GGA-PBEsol predicts that the (110) surface of NiAg2Al5 (Pmm2) (4.7 Å film) has a mean distance to the nearest neighbour of 2.567 Å, a distance between the film's outermost nuclei of 2.586 Å and a shortest distance between two atoms of 2.405 Å. In the lab, In (I4/mmm) shows a density of 7.31 g/cm³ (face-centred tetragonal, 293 K). r²SCAN predicts that body-centered tetragonal In has a density of 7.236 g/cm³, a mean distance to the nearest neighbour of 3.315 Å and a shortest distance between two atoms of 3.315 Å.